DFT (PBEsol) run on SiO2 (amorphous, surface OH: 4.1 nm⁻²), band of the Si-O stretch of OH bonded to Si (mixed with the motion of the slab's own bonds; the lower in wavenumber of 2 such; 4 modes per cell) at the reacting site before the step O-H* + SiMe3(NMe2) → O-SiMe2(NMe2)* + CH4, supercell cross-section 1.5 nm² (remark: one small patch, and a learned potential made the glass) finished: d_avg of the bonds involved in the stretching mode = 1.632 angstrom
rev-vdW-DF2 run on amorphous Si3N4 slab bearing 4.3 NH2 and 4.3 NH per square nanometer of surface, band of the antisymmetric N-H stretch of weakly hydrogen-bonded NH2 bonded to Si (mixed with the symmetric N-H stretch of hydrogen-bonded NH2 bonded to Si; one mode per cell) at the reacting site before the step N-H* + HfCl4 → N-HfCl3* + HCl, supercell cross-section 1.2 nm² (remark: one small patch, and a learned potential made the glass) finished: d_avg of the bonds involved in the stretching mode = 1.026 angstrom